Simulation summary

1. α-cristobalite SiO2(101) with a single-silanol surface concentration of 4.9 × 10¹⁴ cm⁻², reaction O-GaMe2* + N2O → O-GaMe(OMe)* + N2 (oxidant's insertion; following O-H* + GaMe3 → O-GaMe2* + CH4; the grafted Ga is bonded to one O and one OH of the surface), 1.63 nm² surface cell: transition-state theory on rev-vdW-DF2//r2SCAN+rVV10 (remark: not checked against measurements) log10 of the rate constant of crossing the barrier in s⁻¹ (from the adsorbed state, 300 °C) -3.6, log10 of the rate constant of crossing the barrier in s⁻¹ (from the adsorbed state, 400 °C) -1.2